{"formula": "AgAuSn8", "sg": "C222", "xc": "GGA-PBEsol", "density of states within about 0.4 eV of the Fermi energy [states/eV per atom]": 0.441, "maximum zone-centre vibrational frequency of the computational cell [cm⁻¹]": 147.9}